DFT results

formula & space group & functional & calculated E$_{gap}$ [eV] \\
\hline
Sc$_4$Cr$_5$MoO$_{24}$ (scandium chromium molybdenum oxide) & #1 & r²SCAN+rVV10 & 2.08 \\
SnSiO3 & P21/c & hybrid DFT (HSE06) & 3.55 \\
BeB$_2$O$_4$ & #9 & hybrid DFT (HSE06) & 9.84 \\
LiAl$_5$Sb$_4$Te$_2$ & #5 & hybrid DFT (HSE06) & 1.79 \\